Calculated properties

Calculations on the (110) surface of CuZn2InSe4 [I-42m] (ending in Se over 2 Zn, from the bulk band edges) with DFT (r2SCAN) yield an ionization potential (IP) of 5.36 eV.

Calculations on the (001) surface plane of double perovskite IrNaNd2O6 (1.5 O (out of 2 O) termination above NaIr, from the bulk band edges) with DFT (r2SCAN) (remark: 4f levels left out) yield an ionization potential (IP) of 4.84 eV.